With PBEsol on HSE06 geometries, we obtain for Ca on Ga's site in β-Ga2O3 (space group C2/m) (charge +1, spin 1, on the Ga site with 6 O at a mean 2.00 Å, about C1 symmetry, nucleus: Ca with 6 O at 2.16 to 2.31 Å, part of the defect, 2.31 Å from the atom with the most spin) a quadrupole coupling eQVzz/h of ⁴³Ca of -2.87 MHz and a net spin on the atom (in its Voronoi cell) of -0.003 electrons.